With PET-MAD-S 1.6 (machine-learned potential), we obtain for the (010) surface plane of TaW (Cmmm, #65) (13.9 Å thick film) a surface formation energy of 2.91 J/m2. Calculations on neutral V$_{\mathrm{Ga}}$ (site 2 of 2) in CaGa$_{4}$O$_{7}$ (C2/c, #15) (24 atoms per supercell) with PBEsol+D3(BJ) yield a computed largest eigenvalue gap in the neighborhood of the Fermi level of 1.930 eV and a computed HOMO-LUMO energy gap ΔE$_{HL}$ of 0.274 eV. Calculations on Hf$_{\mathrm{Ti}}$ in L12 TiPd$_{3}$ (Pm-3m, #221) (1 of 8 replaced) with DFT (PBE) yield a density of states N(E) averaged over approximately E$_{F}$ ± 0.4 eV of 0.347 states/eV per atom. Calculations on a sheet of SnP2S6 (R3) (2 layers) with PBE+D3(BJ) yield a computed E$_{g}$^dir of 1.311 eV.